Compound & Space group & Functional & Remark & E$_{mix}$ (ref. SrAuAs and CaAuAs, both P63/mmc) [meV atom⁻¹] \\
\hline
SrCaAu2As2 & Imm2 & SevenNet-l3i5 (machine-learned potential) & doubtful: the cell and its end members may not have kept one structure & 4.580 \\